bixbyite indium sesquioxide in #206, Cu_In center, charge -1, spin 1/2, on the In site with 6 O at a mean 2.19 Å, about C2 symmetry, nucleus: In with 6 O at 2.15 to 2.23 Å, 3.29 Å from the atom with the most spin, mean of 2 alike
functional: DD-PBE0 on HSE06 geometries
remark: the isotropic part lacks core polarization
Fermi contact hyperfine parameter a of ¹¹⁵In: -28.1 MHz
¹¹⁵In anisotropic HF coupling A_aniso (A∥ = A_iso + 2A_aniso): 0.49 MHz

indium gallium zinc oxide (InGaZnO4) in #10, F_i-Al_Ga associate, Ga and Zn ordered in rows, charge +2, spin 3/2, about C1 symmetry, nucleus: In with 6 O at 2.13 to 2.27 Å, 3.31 Å from the atom with the most spin
functional: r2SCAN on HSE06 geometries
remark: the isotropic part lacks core polarization
Fermi contact hyperfine parameter a of ¹¹⁵In: -7.06 MHz
¹¹⁵In anisotropic HF coupling A_aniso (A∥ = A_iso + 2A_aniso): -0.13 MHz